Y3FeB7 [Cmcm]
functional: DFT-r2SCAN
number of electrons in occupied 4d states per Y atom: 2.0
occupied Y 4d band center relative to the Fermi level: -3.29 eV
number of electrons in occupied 3d states per Fe atom: 6.8
occupied Fe 3d band center relative to the Fermi level: -2.15 eV
number of electrons in occupied 2p states per B atom: 2.5
occupied B 2p band center relative to the Fermi level: -3.95 eV